PBE run on PbAu2ZrSe4 (Imm2) finished: a-axis length = 5.271 Å, b lattice parameter = 5.668 Å, lattice parameter c = 14.52 Å, calculated density = 7.719 g/cc, mean nearest-neighbor separation = 2.670 Å
r2SCAN run on C15 CaPd2 (Fd-3m), at 8 gigapascals finished: a-axis length = 7.515 Å, calculated density = 7.917 g/cc, mean nearest-neighbor separation = 2.810 Å, smallest first-neighbour distance of palladium = 2.657 Å, d_max from Pd to its first coordination shell = 2.657 Å, ΔV/V = -6.323 % [measured: CaPd2 (C15 Cu2Mg type, Fd-3m) at ambient pressure: a = 7.665 Å]